First-principles data

At the r²SCAN level, N on O's site next to a vacancy of O in InGaZnO4 in P2/m (an ordered alloy) shows a (2+/+) charge transition level above the VBM of 0.11 eV and a (+/-) charge transition level above the VBM of 1.89 eV.
According to HSE06, antisite selenium on the antimony sublattice (Se_{Sb}) in CdGa4Sb4Se in R3m (Wyckoff position 3a (0, 0, 0.95)) has a (+/0) charge transition level above the VBM of 0.80 eV and a (+/0) charge transition level below the CBM of 0.00 eV.
According to HSE06, interstitial H in MgAl2Se4 in R-3m has a (+/-) charge transition level above the VBM of 0.99 eV and a (+/-) charge transition level below the CBM of 1.09 eV.
According to PBE0, N on O's site next to Si on Hf's site in monoclinic HfO2 in P21/c (remark: some electrons of N_O–Si_Hf(-2) may be the host's own) has a (-/2-) charge transition level above the VBM of 5.83 eV.
At the r²SCAN level, a germanium vacancy defect (Vac_{Ge}) in zinc blende SiGe (atomically ordered alloy) (remark: v_Ge(+1) can rearrange into a lower defect; v_Ge(0) can rearrange into a lower defect; at or just beyond a band edge in HSE06) shows a (+/0) charge transition level above the VBM of -0.11 eV.
At the HSE06 level, a magnesium substitutional on neodymium (Mg_{Nd}) in NdCuS2 in P21/c (remark: 4f levels left out) shows a (+/-) charge transition level above the VBM of 0.19 eV and a (+/-) charge transition level below the CBM of 1.87 eV.
At the r2SCAN+rVV10 with HSE06 band edges level, a selenium vacancy defect (Vac_{Se}) in Ag2InGaTe2Se2 in C2 shows a (2+/0) charge transition level above the VBM of 0.27 eV, a (2+/0) charge transition level below the CBM of 0.88 eV, a (0/-) charge transition level above the VBM of 1.01 eV and a (0/-) charge transition level below the CBM of 0.14 eV.
At the HSE06 level, a selenium vacancy defect (Vac_{Se}) in Be2SeS in I-42d (remark: further charges may be stable) shows a (2+/+) charge transition level above the VBM of 2.02 eV, a (2+/+) charge transition level below the CBM of 1.68 eV, a (+/0) charge transition level above the VBM of 2.09 eV and a (+/0) charge transition level below the CBM of 1.61 eV.
At the DD-RSH-CAM level, an iodine substitutional on selenium (I_{Se}) in In3AsSe3 in Cm (Wyckoff position 2a (0.18, 0, 0.09)) shows a (+/0) charge transition level above the VBM of 1.15 eV and a (+/0) charge transition level below the CBM of 0.01 eV.
At the HSE06 level, C on N's site next to Mg on Si's site in beta-Si3N4 in P63/m (remark: C_N–Mg_Si can rearrange into a lower defect) shows a (2+/+) charge transition level above the VBM of 0.29 eV, a (2+/+) charge transition level below the CBM of 5.48 eV, a (+/0) charge transition level above the VBM of 0.61 eV, a (+/0) charge transition level below the CBM of 5.16 eV, a (0/-) charge transition level above the VBM of 1.59 eV and a (0/-) charge transition level below the CBM of 4.18 eV.
At the r2SCAN with HSE06 band edges level, Co on Nd's site in NdBi2O4I in P4/mmm (remark: further charges may be stable; 4f levels left out) shows a (+/0) charge transition level above the VBM of 0.53 eV, a (+/0) charge transition level below the CBM of 1.52 eV, a (0/-) charge transition level above the VBM of 0.78 eV and a (0/-) charge transition level below the CBM of 1.26 eV.
At the HSE06 level, the hydrogen–arsenic complex (H_{i}–As_{B}) in c-boron monoarsenide shows a (+/0) charge transition level above the VBM of 1.57 eV, a (+/0) charge transition level below the CBM of 0.25 eV, a (0/-) charge transition level above the VBM of 1.68 eV and a (0/-) charge transition level below the CBM of 0.14 eV.
At the HSE06 level, a potassium self-interstitial (K_{i}) in KDyS2 in R-3m (remark: 4f levels left out) shows a (+/0) charge transition level above the VBM of 3.15 eV and a (+/0) charge transition level below the CBM of 0.06 eV.
At the r2SCAN+rVV10 with HSE06 band edges level, a nitrogen substitutional on sulfur (N_{S}) in Tl4SiS4 in Cc (Wyckoff position 4a (0.47, 0.06, 0.62)) (remark: further charges may be stable) shows a (+/-) charge transition level above the VBM of 0.49 eV and a (+/-) charge transition level below the CBM of 1.95 eV.
According to DD-RSH-CAM, an oxygen vacancy defect (Vac_{O}) in trirutile zinc tantalate (4f site at (0.31, 0.31, 0)) (remark: further charges may be stable) has a (2+/0) charge transition level above the VBM of 4.21 eV and a (2+/0) charge transition level below the CBM of 1.25 eV.
At the HSE06 level, N on Te's site in YCuTeS in P21/c shows a (0/-) charge transition level above the VBM of 0.01 eV and a (0/-) charge transition level below the CBM of 1.12 eV.
According to PBE0, the vacancy–tantalum complex (Vac_{Hf}–Ta_{Hf}) in hafnium zirconate (HfZrO4) in Pc (atomically ordered alloy) (remark: Ta_Hf–v_Hf(-4) may not be converged; Ta_Hf–v_Hf(-5) may not be converged) has a (4-/5-) charge transition level above the VBM of 5.84 eV.
According to r2SCAN+rVV10 with HSE06 band edges, a lithium substitutional on calcium (Li_{Ca}) in Ca2Sb2S5 in P21/c (Wyck. 4e, frac. coords [0.11, 0.22, 0.31]) has a (0/-) charge transition level above the VBM of 0.03 eV and a (0/-) charge transition level below the CBM of 2.12 eV.
According to r2SCAN+rVV10 with HSE06 band edges, a tellurium self-interstitial (Te_{i}) in SrCa2Te3 in Immm has a (+/0) charge transition level above the VBM of 0.11 eV and a (+/0) charge transition level below the CBM of 2.22 eV.
At the r2SCAN with HSE06 band edges level, a carbon substitutional on nitrogen (C_{N}) in Sr2GaGeN in P21/m shows a (0/-) charge transition level above the VBM of 0.15 eV and a (0/-) charge transition level below the CBM of 0.35 eV.
At the HSE06 level, an oxygen self-interstitial (O_{i}) in Ca2Ti3O8 in C2/m shows a (3+/2+) charge transition level above the VBM of 0.82 eV, a (3+/2+) charge transition level below the CBM of 3.59 eV, a (2+/0) charge transition level above the VBM of 1.38 eV, a (2+/0) charge transition level below the CBM of 3.04 eV, a (0/2-) charge transition level above the VBM of 2.53 eV and a (0/2-) charge transition level below the CBM of 1.89 eV.
According to DD-RSH-CAM, Ni on Li's site in LiAlTe2 in I-42d has a (+/0) charge transition level above the VBM of 2.12 eV and a (+/0) charge transition level below the CBM of 1.42 eV.
At the DD-RSH-CAM level, a nitrogen vacancy defect (Vac_{N}) in Zn2GeSiN4 in P21 (Wyckoff position 2a (0.44, 0.87, 0.39)) shows a (3+/+) charge transition level above the VBM of 0.76 eV, a (3+/+) charge transition level below the CBM of 4.04 eV, a (+/0) charge transition level above the VBM of 3.39 eV, a (+/0) charge transition level below the CBM of 1.41 eV, a (0/-) charge transition level above the VBM of 3.89 eV and a (0/-) charge transition level below the CBM of 0.91 eV.
At the HSE06 level, a lanthanum substitutional on calcium (La_{Ca}) in scheelite-type calcium selenate shows a (+/-) charge transition level above the VBM of 4.39 eV and a (+/-) charge transition level below the CBM of 1.39 eV.
According to HSE06, the hydrogen interstitial (H_{i}) in Ba2ZnN2 in I4/mmm has a (+/0) charge transition level above the VBM of 1.26 eV and a (+/0) charge transition level below the CBM of 0.01 eV.
At the HSE06 level, the fluorine–carbon complex (F_{i}–C_{Ga}) in wurtzite gallium mononitride (remark: C_Ga–F_i can rearrange into a lower defect) shows a (+/0) charge transition level above the VBM of 0.89 eV and a (+/0) charge transition level below the CBM of 2.31 eV.
At the HSE06 level, Ta on Ga's site in wolframite-type GaTaO4 in P2/c shows a (2+/+) charge transition level above the VBM of 4.38 eV, a (2+/+) charge transition level below the CBM of 0.80 eV, a (+/0) charge transition level above the VBM of 4.79 eV, a (+/0) charge transition level below the CBM of 0.39 eV, a (0/-) charge transition level above the VBM of 5.04 eV and a (0/-) charge transition level below the CBM of 0.14 eV.
According to r²SCAN, the lithium–hafnium complex (Li_{Al}–Hf_{Al}) in wurtzite aluminium nitride (remark: at or just beyond a band edge in HSE06) has a (-/2-) charge transition level above the VBM of 5.25 eV.
At the r2SCAN with HSE06 band edges level, the hydrogen interstitial (H_{i}) in Ga3AlN4 in P-43m shows a (+/-) charge transition level above the VBM of 2.80 eV and a (+/-) charge transition level below the CBM of 0.83 eV.
At the r2SCAN with HSE06 band edges level, Sr vacancy in Ba2SrO3 in Immm (remark: further charges may be stable) shows a (-/2-) charge transition level above the VBM of 0.88 eV and a (-/2-) charge transition level below the CBM of 2.67 eV.
According to r2SCAN+rVV10 with HSE06 band edges, a cadmium vacancy defect (Vac_{Cd}) in Cd2ZnSe3 in Imm2 has a (-/2-) charge transition level above the VBM of 0.87 eV and a (-/2-) charge transition level below the CBM of 0.84 eV.
At the r2SCAN with HSE06 band edges level, interstitial S in MgZn3S4 in P-43m shows a (2+/+) charge transition level above the VBM of 0.48 eV, a (2+/+) charge transition level below the CBM of 3.09 eV, a (+/0) charge transition level above the VBM of 0.57 eV, a (+/0) charge transition level below the CBM of 3.00 eV, a (0/-) charge transition level above the VBM of 3.32 eV and a (0/-) charge transition level below the CBM of 0.25 eV.